1. NbZrLi4Te2O12 (P1): r2SCAN heat of formation -2.16 eV per atom
2. ZrNpSr2O6 (C2/m): r²SCAN shifted to the HSE06 gap long-wavelength index of refraction 1.96, electronic dielectric constant 3.83, optical constant n at 589 nm 1.99, optical anisotropy Δn in the long-wavelength limit 0.020, refractive-index anisotropy at 589 nm 0.020, Abbe number 37
3. LaPd5As2 (Immm): r2SCAN bulk elastic modulus 133 GPa
4. TaZrC (C2/m): r2SCAN heat of formation -0.66 eV per atom